DFT results

monoclinic Sr2CeThAs4 (P2/m) / r²SCAN+rVV10 / distance to the next valence band: 0.00 eV